DFT results

[r2SCAN] tungsten mononitride (WN) in Pm-3m, He at a vacancy trap on the N sublattice (remark: not checked against measurements; a site further from the vacancy may bind it more): log₁₀ cv for 50% He trapping at 100 °C (cv in vacancies per host atom) = -1.9, log₁₀ cv for 50% He trapping at 400 °C (cv in vacancies per host atom) = -1.6, log₁₀ cv for 50% He trapping at 800 °C (cv in vacancies per host atom) = -1.4
[r2SCAN] amorphous In-Zn oxide (In:Zn = 1:2), O atom (of a hydroxyl; neighbours Zn at 2.07 Å (which has 5 O), Zn at 2.13 Å (4 O), In at 2.36 Å (6 O); H at 0.968 Å; 0.97 Å from the defect) at interstitial H (charge +1; as a hydroxyl; nearest metals Zn at 2.5 Å, Zn at 2.5 Å, Zn at 2.7 Å, Zn at 2.7 Å and In at 2.8 Å) (remark: such values missed their lab check; a learned potential made the glass): C_Q (e²qQ/h) of ¹⁷O = -5.89 MHz, asymmetry parameter of the nuclear quadrupole interaction = 0.43
[HSE06] beta-Ga2O3 in C2/m, Mg on Ga's site next to Zn on Ga's site, charge 0, spin 1, on the Ga site with 4 O at a mean 1.84 Å and the Ga site with 6 O at a mean 2.00 Å, about C1 symmetry, nucleus: Zn with 4 O at 1.86 to 2.01 Å, part of the defect, 1.98 Å from the atom with the most spin (remark: the ground state is unsure; the isotropic part lacks core polarization): ⁶⁷Zn A-tensor principal value closest to zero = -12.1 MHz, ⁶⁷Zn principal hyperfine coupling constant (intermediate in magnitude) = -13.9 MHz, largest-magnitude principal value of the ⁶⁷Zn hyperfine tensor = -14.6 MHz
[HSE06] wurtzite gallium nitride, Pt in an interstitial position (Pt_i), charge +3, spin 1/2, about C1 symmetry, nucleus: Ga with 4 N at 1.82 to 2.22 Å, 1 Pt at 2.40 Å and 2 Ga at 2.63 to 2.73 Å, 2.4 Å from the atom with the most spin (remark: this charge is never the stable one; the isotropic part lacks core polarization): ⁶⁹Ga principal hyperfine coupling constant (smallest in magnitude) = -64.1 MHz, intermediate-magnitude principal value of the ⁶⁹Ga hyperfine tensor = -73.3 MHz, ⁶⁹Ga principal hyperfine coupling constant (largest in magnitude) = -79.5 MHz
[rev-vdW-DF2] transition state of fluorine in-diffusion at the silicon-terminated NiSi2(111) surface, adsorbed F at 5.9 nm⁻² (3/cell), least-bound atom only, rest left on the surface, connecting its best site in the top 2.58 Å with its best site 2.58–5.16 Å into the slab (remark: a whole plane shifted sideways, so it may depend on the slab's size): height of the fluorine atom over the uppermost atoms of the pristine surface = -4.28 Å, distance between F and the closest Si atom = 1.77 Å, distance between F and the closest Ni atom = 2.15 Å, nearest-neighbor F–F distance between this atom and the rest of the layer = 6.89 Å, net charge on fluorine (Bader partitioning) = -0.97 e
[optB88-vdW//rev-vdW-DF2] H2 adsorbed on Al/Ir-terminated IrAl(110) precovered with 4.9 I per nm², 1.02 nm² cell (remark: the same calculation in rev-vdW-DF2 missed its lab check on clean surfaces; it may split as it lands): adsorption energy ΔE_ads (exothermic negative) = -0.09 eV, shift in adsorption energy vs. the clean surface (positive if weaker) = -0.03 eV
[DD-PBE0 on HSE06 geometries] germanium-I, substitutional Y (Y_Ge), at the measured lattice, charge 0, spin 1/2, about C3v symmetry, nucleus: Ge with 3 Ge at 2.41 to 2.61 Å and 1 Y at 2.69 Å, 3.51 Å from the atom with the most spin, mean of 3 alike (remark: this charge is never the stable one; probably depends on the cell's size; sensitive to the k-mesh): site spin magnetisation (Voronoi-cell integration) = 0.051 electrons
[RPBE ΔSCF on r2SCAN+rVV10 geometries] clean (001)-oriented C54 TiSi2 surface, surface Si atom (bonded to 4 Ti and Si, and to C of the adsorbate; level with the adsorbate-free surface's top heavy atom) beside intact adsorbed CF, coverage 0.64 × 10¹⁴ cm⁻² (remark: its lab check passed, but had no case like this; the thin slab distorts; the surface is metastable, as it has a lower form; at best metastable, as a reacted form is lower): Si 2p3/2 core-level binding energy (CLBE, Fermi-level reference, aligned to one measured peak) = 99.39 eV, ΔEB(Si 2p3/2) relative to the substrate line = 0.31 eV
[HISS] β-Si3N4 in P63/m, Si on N's site next to interstitial H, on the N site with 3 Si neighbours at a mean 1.74 Å, net spin 1 μB at charge +1 and 0 μB at charge 0 (remark: one charge is never the lowest (negative U); this method missed its lab check): charge-state transition level (+/0) referenced to the VBM = 1.73 eV, charge-state transition level (+/0) under the CBM = 4.89 eV
[PBEsol] lattice diffusion of O in fcc Au (remark: the same calculation in r2SCAN missed its lab check): activation energy for diffusion (including any defect formation energy) = 0.62 eV
[r2SCAN on HSE06 geometries] monoclinic HfO2 in P21/c, S on O's site next to W on Hf's site, charge -1, spin 3/2, on the O site with 3 Hf at a mean 2.08 Å, about C1 symmetry, nucleus: O with 3 Hf at 2.04 to 2.11 Å, 3.0 Å from the atom with the most spin (remark: in a test radical the isotropic part was over 25% off the all-electron value): isotropic ¹⁷O HFCC = -7.70 MHz, axial component of the ¹⁷O hyperfine tensor, (A∥ − A_iso)/2 = -1.37 MHz
[r2SCAN] molybdenum disilicide (MoSi2) in I4/mmm, Re in an interstitial position (Re_i) (remark: not checked against measurements; may not be converged with the cell's size; it pushes an atom of Mo off its site): heat of solution of Re from bulk rhenium = 7.54 eV